Calculated properties

Compound	Space group	Case	Functional	Remark	Result
6H-perovskite Ba₃MgRu₂O₉	-	-	r2SCAN	-	net magnetization 0.0 μ_B/atom
AuRhF₆	C2/m, no. 12	-	HSE06	-	calculated single-layer band gap 0.82 eV
LaCr₂Al₂₀	Fd3̄m, no. 227	(100) slab, outermost layer 4 Al, subsurface Al and, on the other side, outermost layer 2 Al, subsurface LaAl₄	r2SCAN	-	surface energy averaged over both terminations 1.11 J m-2; directionally averaged mean tensile surface stress f 2.4 N/m
cubic barium zirconium oxide	-	Dy at the Ba position	HSE06	further charges may be stable; 4f levels left out	(+1/0) thermodynamic transition level above the valence band edge 4.69 eV; (+1/0) thermodynamic transition level below the conduction band edge 0.00 eV
SrYCuSe₂S	Cmcm, no. 63	(130) slab, outermost layer Cu, subsurface SrS	r2SCAN	-	surface energy γ 0.5 J m-2
CdSiP₁.₂₅As₀.₇₅	I4̄2d, no. 122	disordered solid solution	HSE06	-	calculated electronic band gap 1.9 eV
beta-trisilicon tetranitride	-	complex formed by B at the Si position and an O interstitial defect	r2SCAN	B_Si–O_i(+1) can rearrange into a lower defect; B_Si–O_i can rearrange into a lower defect	complex binding energy for B_Si⁰ + Oᵢ⁺¹ → (B_Si–Oᵢ)⁺¹ (> 0 is attractive) 1.46 eV
Sc₀.₂₅Mn₀.₇₅IrSi	Pnma, no. 62	disordered solid solution	r2SCAN	-	mean atomic volume 15 A^3/atom
monoclinic hafnium(IV) oxide	P2₁/c, no. 14	complex formed by Al at the Hf position and Sc at the Hf position	HSE06	the host may rearrange around Al_Hf–Sc_Hf(0); the host may rearrange around Al_Hf(+1); the host may rearrange around Sc_Hf(+1)	complex binding energy for Fermi level at the host's own trapped hole's level (> 0 is attractive) 1.10 eV
low clinoenstatite magnesium metasilicate	-	Mg-on-Si antisite defect, site 4e at 0.05 0.16 0.82	HSE06	-	(-1/-2) thermodynamic transition level above the valence band edge 2.90 eV; (-1/-2) thermodynamic transition level below the conduction band edge 3.83 eV
anti-K2NiF4-type Ba₄Bi₂O	-	(103) slab, outermost layer a half layer of Ba, subsurface Bi, from the bulk band edges	r²SCAN+rVV10	-	VBM depth below vacuum 2.0 eV
calcite-type nitrate of soda	-	(101̄1) slab, outermost layer a half layer of NaO₂, subsurface NO	r2SCAN	-	displacement of surface sodium atoms away from the middle of the slab -0.16 Å